amorphous SiO2 with 4.1×10¹⁴ OH/cm², HfCl4 adsorbed on a full inhibitor layer of (tert-butyl)(dimethylamino)dimethylsilane (bound by SiMe2(tBu)(NMe2) + H* → SiC6H15* + C2H7N; 2.1 per nm²), less one molecule per cell,, 1.45 nm² surface unit cell / transition-state theory on ωB97M-V//r2SCAN+rVV10 (remark: not checked against measurements; one patch of a glass that a learned potential made; the slab has a lower form; with estimated vibrations) / Arrhenius activation energy of molecular desorption (250 °C) 1.31 eV / log10 of the rate constant of molecular desorption in s⁻¹ (150 °C) 2.4 / log10 of the rate constant of molecular desorption in s⁻¹ (250 °C) 5.4 / log10 of the rate constant of molecular desorption in s⁻¹ (350 °C) 7.5